Computed values

the dissociation of adsorbed HCHO into adsorbed CH2 and O on CH2CHCHCH2-precovered Mo(110) (1.8 CH2CHCHCH2 per nm²) (1.12 nm² cell) was studied in harmonic transition-state theory on r2SCAN+rVV10//rev-vdW-DF2 (remark: the same calculation in rev-vdW-DF2 missed its lab check on clean surfaces' barriers; the layer has a lower arrangement that the search missed), where its log10 k_fwd (s⁻¹) at 200 °C equals 8.4, its log10 k_fwd (s⁻¹) at 300 °C equals 9.3, its log10 k_fwd (s⁻¹) at 400 °C equals 9.9 and its log10 of the reverse reaction rate per site in s⁻¹ at unit coverages and 300 °C equals -7.5. Ir(CH2CHCH2)3* → Ir(CH2CHCH2)2(CH2CHCH)* + H* on Ir(211) precovered with 7.7 O/nm² (1.82 nm² cell) was studied in harmonic transition-state theory on r2SCAN+rVV10//rev-vdW-DF2 (remark: the same calculation in rev-vdW-DF2 missed its lab check on clean surfaces' barriers; may be too fast, as any rise to the separated fragments isn't counted), where its log10 k_fwd (s⁻¹) at 200 °C equals 10.3, its log10 k_fwd (s⁻¹) at 300 °C equals 10.5, its log10 k_fwd (s⁻¹) at 400 °C equals 10.7 and its log10 of the unblocked reaction probability per gas-surface encounter at 300 °C (no blocking by the layer) equals 0.0. Within harmonic transition-state theory on rev-vdW-DF2, acac loss from adsorbed Ru(acac)2(CO)2, giving Ru(acac)(CO)2* and acac*, over Ru(10-15) at a precoverage of 5.9 Si atoms per nm² (1.69 nm² cell, acac: acetylacetonate) (remark: this method missed its lab check on clean surfaces' barriers; DFT didn't follow the whole path; may be too fast, as any rise to the separated fragments isn't counted) is found to have a log10 k_fwd (s⁻¹) at 200 °C of 5.3, a log10 k_fwd (s⁻¹) at 300 °C of 6.7, a log10 k_fwd (s⁻¹) at 400 °C of 7.7 and a log₁₀ of the surface reaction probability per collision from the gas phase at 300 °C of 0.0. the dmap (1-dimethylamino-2-propoxide) elimination step Al(dmap)Cl2* → AlCl2* + dmap* on Al-terminated Ni2Al3(10-11) (dmap: 1-dimethylamino-2-propoxide) was studied in harmonic transition-state theory on rev-vdW-DF2 (remark: this method missed its lab check on barriers; DFT didn't follow the whole path), where its log10 k_fwd (s⁻¹) at 200 °C equals 1.6, its log10 k_fwd (s⁻¹) at 300 °C equals 3.7, its log10 k_fwd (s⁻¹) at 400 °C equals 5.2, its log10 of the reverse reaction rate per site in s⁻¹ at unit coverages and 300 °C equals 3.9 and its log₁₀ of the surface reaction probability per collision from the gas phase at 300 °C equals 0.0. Within harmonic transition-state theory on r2SCAN+rVV10//rev-vdW-DF2, the reaction Rh(cod)(Cp)* → Rh(Cp)* + cod* on Rh(111) precovered with 7.6 CO per nm² (1.57 nm² cell, cod: 1,5-cyclooctadiene) (remark: the same calculation in rev-vdW-DF2 missed its lab check on clean surfaces' barriers; the barrier may be too high, as the path starts above the reactants' lowest state; DFT didn't follow the whole path; the slab's lower magnetic state isn't used; may be too fast, as any rise to the separated fragments isn't counted) is found to have a log10 k_fwd (s⁻¹) at 200 °C of -10.5, a log10 k_fwd (s⁻¹) at 300 °C of -6.4 and a log10 k_fwd (s⁻¹) at 400 °C of -3.5. Within harmonic transition-state theory on RPBE//rev-vdW-DF2, the elementary step AlH(CH3)2* → AlH(CH3)* + CH3* on NiAl(110) (Al/Ni termination) precovered with 2.4 acetylacetonate per nm² (1.64 nm² cell, acac: acetylacetonate) (remark: an adsorbed state may be short-lived) is found to have a log10 k_fwd (s⁻¹) at 200 °C of 6.9, a log10 k_fwd (s⁻¹) at 300 °C of 7.9 and a log10 k_fwd (s⁻¹) at 400 °C of 8.5. the elementary step AlH3Cl* + RuCl3* → RuHCl3* + AlH2Cl* on Al/Ru-terminated RuAl(110) was studied in harmonic transition-state theory on rev-vdW-DF2 (remark: this method missed its lab check on barriers; the path may rise further; only an estimate, as no saddle converged), where its log10 of the forward rate constant in s⁻¹ at 200 °C, per site at unit coverages equals 11.2, its log10 of the forward rate constant in s⁻¹ at 300 °C, per site at unit coverages equals 11.5, its log10 of the forward rate constant in s⁻¹ at 400 °C, per site at unit coverages equals 11.7 and its log10 of the reverse reaction rate per site in s⁻¹ at unit coverages and 300 °C equals 0.6. Within harmonic transition-state theory on r2SCAN+rVV10//rev-vdW-DF2, the reaction Zr(C2H5)Cp2Cl* + H* → ZrCp2Cl* + C2H6* on Al-terminated D023-ZrAl3(110) (remark: the same calculation in rev-vdW-DF2 missed its lab check on barriers; a lower minimum lies just before the saddle) is found to have a log10 of the forward rate constant in s⁻¹ at 200 °C, per site at unit coverages of 4.2, a log10 of the forward rate constant in s⁻¹ at 300 °C, per site at unit coverages of 5.6 and a log10 of the forward rate constant in s⁻¹ at 400 °C, per site at unit coverages of 6.5. Within harmonic transition-state theory on rev-vdW-DF2, O loss from MoO2Br2* to form MoOBr2* and O* on the Si-terminated (112) facet of tetragonal-phase MoSi2 already carrying 16.9 Si adatoms per nm² (1.24 nm² cell) (remark: this method missed its lab check on clean surfaces' barriers; the surface itself rearranges; the layer rearranges into a lower form than its reference; the layer has a lower arrangement that the search missed; the barrier may be too high, as the path starts above the reactants' lowest state; counts from the reactant's rearranged layer; the top may be too high, as its layer is in a higher form than the reactant's; may be too fast, as any rise to the separated fragments isn't counted) is found to have a log10 k_fwd (s⁻¹) at 200 °C of 7.6, a log10 k_fwd (s⁻¹) at 300 °C of 8.4 and a log10 k_fwd (s⁻¹) at 400 °C of 9.0. the reaction Ti(CH3CH(CH3)O)4* → Ti(CH3CH(CH3)O)3(CH3C(CH3)O)* + H* on Si-terminated C54-TiSi2(111) precovered with 4.4 I per nm² (1.82 nm² cell) was studied in harmonic transition-state theory on rev-vdW-DF2 (remark: this method missed its lab check on clean surfaces' barriers; may be too fast, as any rise to the separated fragments isn't counted), where its log10 k_fwd (s⁻¹) at 200 °C equals -0.7, its log10 k_fwd (s⁻¹) at 300 °C equals 1.4, its log10 k_fwd (s⁻¹) at 400 °C equals 2.8 and its log10 of the unblocked reaction probability per gas-surface encounter at 300 °C (no blocking by the layer) equals -10.5. Within harmonic transition-state theory on r2SCAN+rVV10//rev-vdW-DF2, the elementary step SiCl3CH2CHCH2* → CH2CHCH2* + SiCl3* over (Ni,Si)-terminated NiSi(010) indexed with b < a < c (remark: the same calculation in rev-vdW-DF2 missed its lab check on barriers; DFT didn't follow the whole path) is found to have a log10 k_fwd (s⁻¹) at 200 °C of 2.3, a log10 k_fwd (s⁻¹) at 300 °C of 4.0, a log10 k_fwd (s⁻¹) at 400 °C of 5.2, a log10 of the reverse reaction rate per site in s⁻¹ at unit coverages and 300 °C of 0.5 and a log₁₀ of the surface reaction probability per collision from the gas phase at 300 °C of 0.0.